{"formula": "chalcopyrite GaAlAs2", "sg": "I-42d", "xc": "PBEsol+D3(BJ)", "remark": "doubtful: it includes the strain energy of another functional's geometry", "energy relative to the R3m structure [meV/atom]": -1.34}
{"formula": "aluminium monoselenide", "sg": "R-3m", "xc": "HSE12s", "remark": "doubtful: it includes the strain energy of another functional's geometry", "energy relative to the R3m structure [meV/atom]": 5.25}
{"formula": "wurtzite germanium carbide", "xc": "PBEsol", "energy relative to the R3m structure [meV/atom]": 2.86}
{"formula": "aluminium monotelluride", "sg": "R-3m", "case": "initial space group C2/m", "xc": "r2SCAN+rVV10", "energy relative to the R3m structure [meV/atom]": 2.01}
{"formula": "ordered Cd0.5Zn0.5Te", "sg": "I-42d", "xc": "r2SCAN", "energy relative to the R3m structure [meV/atom]": -17.96}
{"formula": "CuAu-ordered GaAlN2", "sg": "P-4m2", "xc": "MS2", "energy relative to the R3m structure [meV/atom]": -2.71}
{"formula": "MgZnS2", "sg": "I-42d", "xc": "PET-OMAD-S+D3(BJ) (machine-learned potential)", "energy relative to the R3m structure [meV/atom]": -8.47}
{"formula": "Te2Se", "sg": "Cmcm", "xc": "LDA", "remark": "doubtful: it includes the strain energy of another functional's geometry", "energy relative to the R3m structure [meV/atom]": 38.97}